According to HSE06 ΔSCF on HSE06+D3(BJ) geometries, an S atom (bonded to 3 Hf at 2.48 to 3.02 Å; 0.6 Å from the defect's centre; 0.5 Å into the amorphous HfO2 from the interface) at an O vacancy (charge 0; 1.1 Å into the amorphous HfO2 from the interface) in a stack of amorphous HfO2 on monolayer MoS2 (remark: atoms' shifts narrowly missed their lab check; one small model of the interface; includes a wider rearrangement of the stack; atoms move off their sites) has a S 2p binding energy shift with respect to the same atom without the defect of -2.21 eV. According to r2SCAN ΔSCF, the S–S complex (SC–SC) in cubic diamond (C) (charge -2, atom: S with 5 C at 1.79 to 1.94 Å and 1 S at 2.34 Å, part of the defect) (remark: such values missed their lab check, which had only other elements; one k-point can split like atoms by about 0.3 eV) has a S 2p core-level binding energy shift relative to substitutional S on the C site in charge state +2 of -6.81 eV, an initial-state contribution to the S 2p core-level shift relative to substitutional S on the C site in charge state +2 of -6.46 eV and a final-state contribution to the S 2p core-level shift relative to S on the C site in charge state +2 of -0.35 eV.